First-principles data

* freestanding ZrO2 membrane with (111) faces and 5 cation layers, derived from the polar oIII polymorph (Pca2_1), polar axis c, with 5 H2O taken up on each face per 46 Å² cell: r2SCAN+rVV10 (remark: not checked against measurements; includes the effect of the field from its faces' net charge) surface excess energy per unit area relative to the parent crystal and gaseous H2O at 0 K, averaged over both sides -0.436 J m-2, relative energy (references: bulk monoclinic P21/c and free H2O, 0 K) -89.9 meV per cation